First-principles data

## Ru(0001), with a quarter layer of O in hcp hollows (2×2), band of the antisymmetric W-F stretch of F bonded to Ru and W (one mode per cell) at the reacting site after the step WF6 → WF5* + F*, 1.0 nm² cell
r²SCAN+rVV10 results
remark: such values missed their lab check in r2SCAN+rVV10; the product may have lower forms
band position (harmonic approximation): 480 cm^-1

## α-cristobalite SiO2(101) with a single-silanol density of 4.9 nm⁻², band of the Si-O stretch of OH bonded to Si (mixed with the motion of the slab's own bonds; bend of OH bonded to Hf and Si; 6 modes per cell) at the reacting site after the step O-H* + Hf(OiPr)4 → O-Hf(OiPr)3* + iPrOH, 1.6 nm² cell
GGA-PBEsol results
remark: such values missed their lab check in r2SCAN+rVV10; another conformer than in r2SCAN+rVV10; the product may have lower forms
intensity-weighted harmonic frequency ΣI_iω_i/ΣI_i: 957 cm^-1

## bare Ir(111) surface, band of the antisymmetric N-H stretch of NH2 bonded to two Ir (2 modes per cell) at the reacting site after the step N2H4 → NH2* + NH2* (N2H4 dissociates at its N-N bond), 1.0 nm² cell
r²SCAN+rVV10 results
remark: such values missed their lab check in r2SCAN+rVV10; the product may have lower forms
intensity-weighted harmonic frequency ΣI_iω_i/ΣI_i: 3513 cm^-1
ν_anh (Morse estimate): 3344 cm^-1
ω_harm (D in place of H): 2594 cm^-1

## bare GaN(10-10) surface with no adsorbates, band of the rock of CH3 bonded to N (the highest in wavenumber of 3 such; one mode per cell) at the reacting site after the step SiMe3(NMe2) → SiMe3* + NMe2*, 1.0 nm² cell
GGA-PBEsol results
remark: the product may have lower forms
band position (harmonic approximation): 1214 cm^-1

## α-Al2O3 (R-3c), N on O's site next to Zr on Al's site, charge -1, C1 symmetry, local vibrational mode: the only one
HSE06 at r²SCAN's lattice results
remark: its lab check passed, but had no case like this; may lie within the host's longitudinal optical band
harmonic wavenumber ν̃: 920 cm^-1

## β-Si3N4(0001) with 6.0 NH2/nm² and 6.0 NH/nm², band of the antisymmetric Si-N stretch of NH bonded to two Si (one mode per cell) at the reacting site before the step N-H* + Si(nPr)Cl3 → N-Si(nPr)Cl2* + HCl, 1.5 nm² cell
GGA-PBEsol results
remark: such values missed their lab check in r2SCAN+rVV10; less sure, as it couples to atoms that were held
band position (harmonic approximation): 930 cm^-1

## alpha-quartz germanium dioxide, vacancy-hydrogen pair (V_Ge–H_i), charge -3, C1 symmetry, local vibrational mode: the 3rd highest of 3, mostly of atoms other than the defect's H, in a phonon gap
r²SCAN results
remark: its lab check passed, but had no case like this
harmonic wavenumber ν̃: 800 cm^-1
harmonic mode frequency ω (72-site supercell, Brillouin zone sampled at one point): 803 cm^-1
harmonic wavenumber after ¹⁶O → ¹⁸O isotopic substitution of one oxygen atom 1.05 Å from the defect's hydrogen: 766 cm^-1

## bare Rh(111) surface, loss peak (mostly the umbrella of CH3 bonded to N) in the infrared difference spectrum (after less before, reacting groups only, field normal to the surface, 20 cm-1 line width) of the step NMe2* + H* → HNMe2 (earlier: HNMe2 dissociates at a bond to H), 1.0 nm² cell
r²SCAN+rVV10 results
remark: such values missed their lab check in r2SCAN+rVV10; the product may have lower forms
band position (harmonic approximation): 1437 cm^-1

## bare Al(111), band of the antisymmetric deformation of CH3 bonded to N (mixed with the umbrella of CH3 bonded to N; 15 modes per cell) at the reacting site after the step Hf(NMe2)4 → Hf(NMe2)3* + NMe2*, 1.1 nm² cell
r²SCAN+rVV10 results
remark: such values missed their lab check in r2SCAN+rVV10; the product may have lower forms
intensity-weighted harmonic frequency ΣI_iω_i/ΣI_i: 1482 cm^-1
ω_harm (D in place of H): 1065 cm^-1

## bare Mo(110), band of the C-H stretch of CH3 bonded to three Mo (the highest in wavenumber of 3 such; one mode per cell) at the reacting site after the step InMe3 → InMe2* + Me*, 1.1 nm² cell
GGA-PBEsol results
remark: such values missed their lab check in r2SCAN+rVV10; the product may have lower forms
band position (harmonic approximation): 2770 cm^-1

## m-HfO2(-111) surface without adsorbates, band of the antisymmetric Mo-Cl stretch of Cl bonded to Hf and Mo (mixed with the skeletal bend at Mo bonded to four Cl and two O; one mode per cell) at the reacting site after the step MoCl5 → MoCl4* + Cl*, 1.3 nm² cell
rev-vdW-DF2 results
remark: such values missed their lab check in r2SCAN+rVV10; the product may have lower forms; less sure, as it couples to atoms that were held
band position (harmonic approximation): 309 cm^-1

## 2H-tungsten disulfide, chlorine-hydrogen pair (Cl_S–H_i), 2H polytype, at the measured lattice, charge -1, Cs symmetry, local vibrational mode: the 2nd highest of 5
HSE results
harmonic wavenumber ν̃: 1365 cm^-1

## germanium (100)-(2×1) surface with one SH group and one hydrogen atom per dimer and the groups lined up on one side of the row, band of the torsion of SH bonded to Ge (one mode per cell) at the reacting site after the step S-H* + SiMe3(NMe2) → S-SiMe3* + HNMe2, 1.3 nm² cell
GGA-PBEsol results
remark: the product may have lower forms
band position (harmonic approximation): 399 cm^-1

## rhombohedral LaAlO3 (R-3c), Hf on Al's site next to interstitial H, charge +1, C1 symmetry, local vibrational mode: the 2nd highest of 4, mainly a stretch of Hf-H
r²SCAN results
remark: may depend on the cell's size and k-points
harmonic wavenumber ν̃: 1062 cm^-1

## cubic scandium oxide (Ia-3, No. 206), nitrogen-nitrogen pair (NO–NO), charge +3, C1 symmetry, local vibrational mode: the only one, mainly a stretch of N-N
PBEsol at r²SCAN's lattice results
remark: its lab check passed, but had no case like this
harmonic wavenumber ν̃: 1851 cm^-1

## OH-terminated amorphous InGaZnO4 (6.9 OH nm⁻²), band of the bend of OH bonded to Ga (the higher in wavenumber of 2 such; one mode per cell) at the reacting site before the step O-H* + SiMe3(NMe2) → O-SiMe3* + HNMe2, 1.2 nm² cell
rev-vdW-DF2 results
remark: such values missed their lab check in r2SCAN+rVV10; one small patch, and a learned potential made the glass
band position (harmonic approximation): 872 cm^-1

## Si(100)-(2×1), with one OH and one H on each dimer, and every OH on the same side of the row, band of the antisymmetric Mo-O stretch of O bonded to Mo (one mode per cell) at the reacting site after the step O-H* + O-MoO2Cl* → (O)2MoO2* + HCl (earlier: MoO2Cl2 binds at O-H and loses Cl as HCl), 1.2 nm² cell
r²SCAN+rVV10 results
remark: the product may have lower forms
band position (harmonic approximation): 973 cm^-1
ω_harm (D in place of H): 973 cm^-1

## zinc-blende InP (F-43m), Si on In's site next to a vacancy of In, charge -1, C1 symmetry, local vibrational mode: the 2nd highest of 7
RPBE at r²SCAN's lattice results
harmonic mode frequency ω (64-site supercell, Brillouin zone sampled at one point): 401 cm^-1

## bare W(110) surface, band of the symmetric W-C stretch of C bonded to O and three W (mixed with the skeletal bend at C bonded to O and three W; one mode per cell) at the reacting site after the step Ru(dmbd)(CO)3 → Ru(dmbd)(CO)2* + CO* (dmbd = 2,3-dimethylbutadiene), 1.1 nm² cell
rev-vdW-DF2 results
remark: such values missed their lab check in r2SCAN+rVV10; the product may have lower forms
band position (harmonic approximation): 521 cm^-1

## zinc oxide (ZnO), sulfur-vacancy pair (SO–VZn), charge 0, Cs symmetry, further mode above the host's phonon bands: the 3rd highest of 3, largest on an O with 3 Zn as neighbours
r²SCAN results
harmonic wavenumber ν̃: 611 cm^-1

## gallium phosphide (GaP), oxygen substituting for phosphorus (OP), charge +1, C3v symmetry, further mode above the host's phonon bands: the 2nd highest of 2, largest on a P with 4 Ga as neighbours
r²SCAN results
harmonic wavenumber ν̃: 406 cm^-1

## monoclinic zirconia, aluminum-carbon pair (AlZr–CO), charge +1, at a 3-fold site of O, C1 symmetry, local vibrational mode: the only one, an asymmetric O-C-Al stretch
RPBE at r²SCAN's lattice results
remark: its lab check passed, but had no case like this
harmonic wavenumber ν̃: 969 cm^-1